Calculated properties

With r2SCAN+rVV10, we obtain for the (100) surface of FeTaTe3 (space group P21/m) (ending in Te over Te and Te) a cleavage energy of 21.7 meV Å⁻² and a mean in-plane tensile surface stress of 0.1 N/m.
With DFT (r2SCAN), we obtain for the (100) monoclinic K1 O1 Tl1 surface (space group C2/m, no. 12) (terminated by K over Tl) a cleavage energy of 21.0 meV Å⁻² and a mean in-plane tensile surface stress of 0.1 N/m.
Calculations on the (0001) trigonal Ga2 S1 Se1 surface (space group P-3m1, no. 164) (terminated by Se over Ga) with r2SCAN+rVV10 yield a cleavage energy of 16.5 meV Å⁻² and a mean in-plane tensile surface stress of 0.0 N/m.